Calculated properties

1. AlH(N(CH$_{3}$)$_{3}$)* → Al(N(CH$_{3}$)$_{3}$)* + H* on Ru(0001): optB88-vdW//rev-vdW-DF2 (remark: this method puts whole depositions too far uphill) reaction energy with each species adsorbed separately -0.02 eV
2. dissociation step *Mo(C$_{2}$H$_{4}$)Cl$_{3}$ → *MoCl$_{3}$ + *C$_{2}$H$_{4}$ on the (110) facet of Mo: r²SCAN+rVV10//rev-vdW-DF2 (remark: this method puts whole depositions too far uphill) reaction energy with each species adsorbed separately 0.49 eV